Within DFT-r2SCAN, an additional atom of silicon in Al3 Ni2 (P-3m1) (Al-site kick-out, with the displaced Al kept in the cell) is found to have a displacement of the Si atom from the nearest ideal Al lattice site of 0.27 angstrom.